Compound  Symmetry  System  Method  Remark  Result
HZO  Pc, #7  La(Zr) defect, polar orthorhombic phase, Hf and Zr in alternate (001) planes, charge +1, spin 1, about C1 symmetry, nucleus: O with 1 O at 2.08 Å, 2 Hf at 2.20 to 2.31 Å and 2 Zr at 2.22 to 2.27 Å, 6.4 Å from the atom with the most spin  r2SCAN on HSE06 geometries  a lower, rearranged state exists; the defect's images may have set the spin's place  quadrupole coupling eQVzz/h of ¹⁷O -5.87 MHz; net spin on the atom (in its Voronoi cell) 0.376 electrons
beta-Ga2O3  C2/m  Ni on Ga's site, charge 0, spin 1/2, on the Ga site with 6 O at a mean 2.00 Å, about C1 symmetry, nucleus: O with 3 Ga at 1.88 to 2.13 Å and 1 Ni at 1.89 Å, 1.89 Å from the atom with the most spin  HSE06  the sign means little, as η is near 1  quadrupole coupling eQVzz/h of ¹⁷O -3.48 MHz; field-gradient asymmetry η 0.96
InGaZnO4  P2/m  Li on Zn's site, Ga and Zn ordered in rows, charge 0, spin 1/2, about C1 symmetry, nucleus: O with 1 Ga at 1.91 Å, 1 Li at 2.03 Å and 1 Zn at 2.03 Å, with the most spin  r2SCAN on HSE06 geometries  -  quadrupole coupling eQVzz/h of ¹⁷O -11.4 MHz; net spin on the atom (in its Voronoi cell) 0.734 electrons
α-quartz silicon dioxide  -  B(Si)-H(i) pair, charge -1, spin 1/2, about C1 symmetry, nucleus: O with 2 Si at 1.60 to 1.63 Å, 2.35 Å from the atom with the most spin  r2SCAN on HSE06 geometries  this charge is never the stable one  quadrupole coupling eQVzz/h of ¹⁷O -5.46 MHz; net spin on the atom (in its Voronoi cell) 0.025 electrons
alpha-Al2O3  R-3c  C on Al's site next to a vacancy of Al, charge 0, spin 1, about C1 symmetry, nucleus: O with 4 Al at 1.85 to 2.07 Å, 2.45 Å from the atom with the most spin  HSE06  the ground state is unsure; the sign means little, as η is near 1  quadrupole coupling eQVzz/h of ¹⁷O 0.78 MHz; field-gradient asymmetry η 0.97
aluminum nitride  -  O(N)-V(Al) pair, charge -1, spin 1/2, about C1 symmetry, nucleus: O with 3 Al at 1.81 to 1.82 Å, part of the defect, 3.56 Å from the atom with the most spin  r2SCAN on HSE06 geometries  -  quadrupole coupling eQVzz/h of ¹⁷O 3.37 MHz; net spin on the atom (in its Voronoi cell) 0.000 electrons
monoclinic HfO2  P21/c  Fe on Hf's site, charge +2, spin 3, about C1 symmetry, nucleus: O with 1 Fe at 1.95 Å and 3 Hf at 2.24 to 2.64 Å, 1.95 Å from the atom with the most spin  r2SCAN on HSE06 geometries  a lower, rearranged state exists  quadrupole coupling eQVzz/h of ¹⁷O -3.07 MHz; net spin on the atom (in its Voronoi cell) 0.167 electrons
magnesia  -  V(O) defect, charge +1, spin 1/2, about Oh symmetry, nucleus: O with 6 Mg at 2.08 to 2.14 Å, 2.08 Å from the atom with the most spin, mean of 12 alike  r2SCAN on HSE06 geometries  -  quadrupole coupling eQVzz/h of ¹⁷O -0.60 MHz; net spin on the atom (in its Voronoi cell) 0.020 electrons
hexagonal La2O3  P-3m1  vacancy of O, charge +1, spin 1/2, on the O site with 6 La at a mean 2.73 Å, about D3d symmetry, nucleus: O with 6 La at 2.69 to 2.76 Å, 5.11 Å from the atom with the most spin, mean of 2 alike  r2SCAN on HSE06 geometries  -  quadrupole coupling eQVzz/h of ¹⁷O 0.49 MHz; net spin on the atom (in its Voronoi cell) 0.000 electrons
bixbyite indium sesquioxide  -  Mg(In)-V(In) pair, charge -1, spin 1/2, on the In site with 6 O at a mean 2.18 Å and the In site with 6 O at a mean 2.19 Å, about C1 symmetry, nucleus: O with 1 O at 1.31 Å and 1 In at 2.47 Å, with the most spin  HSE06  the sign means little, as η is near 1  quadrupole coupling eQVzz/h of ¹⁷O 14.9 MHz; field-gradient asymmetry η 0.92
monoclinic zirconium oxide  P2_1/c, #14  H(i) defect, charge 0, spin 1/2, about C1 symmetry, nucleus: O with 4 Zr at 2.15 to 2.29 Å, 2.15 Å from the atom with the most spin  HSE06  this charge is never the stable one; the sign means little, as η is near 1  quadrupole coupling eQVzz/h of ¹⁷O 0.34 MHz; field-gradient asymmetry η 0.98
anatase TiO2  I41/amd  Cu on Ti's site, charge +1, spin 2, about Cs symmetry, nucleus: O with 2 Ti at 1.92 Å and 1 Cu at 1.96 Å, 1.96 Å from the atom with the most spin  HSE06  a lower, rearranged state exists; the sign means little, as η is near 1  quadrupole coupling eQVzz/h of ¹⁷O -4.33 MHz; field-gradient asymmetry η 0.93
zinc(II) oxide  -  Cu(Zn) defect, charge +1, spin 1, about C1 symmetry, nucleus: O with 1 Cu at 1.91 Å and 3 Zn at 1.99 to 2.02 Å, 1.91 Å from the atom with the most spin  PBEsol on HSE06 geometries  the sign means little, as η is near 1  quadrupole coupling eQVzz/h of ¹⁷O -1.03 MHz
rutile stannic oxide  P4_2/mnm, #136  N(O)-H(i) pair, charge +1, spin 1/2, about Cs symmetry, nucleus: O with 3 Sn at 2.06 to 2.07 Å, 2.93 Å from the atom with the most spin, mean of 2 alike  r2SCAN on HSE06 geometries  a lower, rearranged state exists  quadrupole coupling eQVzz/h of ¹⁷O 6.13 MHz; net spin on the atom (in its Voronoi cell) 0.008 electrons
hafnon (hafnium orthosilicate)  -  P(Si) defect, charge -2, spin 1/2, about C1 symmetry, nucleus: O with 1 P at 1.80 Å and 2 Hf at 2.03 to 2.08 Å, 1.8 Å from the atom with the most spin  PBEsol on HSE06 geometries  this charge is never the stable one; the sign means little, as η is near 1  quadrupole coupling eQVzz/h of ¹⁷O -2.78 MHz
rutile germanium oxide  P4_2/mnm, #136  F(O)-V(Ge) pair, charge -2, spin 1/2, about Cs symmetry, nucleus: O with 2 Ge at 1.91 Å, with the most spin  r2SCAN on HSE06 geometries  -  quadrupole coupling eQVzz/h of ¹⁷O -11.0 MHz; net spin on the atom (in its Voronoi cell) 0.779 electrons